{"formula": "GaAl2Te3", "sg": "C2/m", "xc": "rVV10", "electron effective mass m* [m_e]": 0.18}
{"formula": "yttrium indium oxide YInO₃", "sg": "Pnma", "xc": "r2SCAN", "static relative permittivity": 35.3, "measured": "YInO3 (hexagonal, P63cm): static permittivity = 10 (298 K, impedance analysis)"}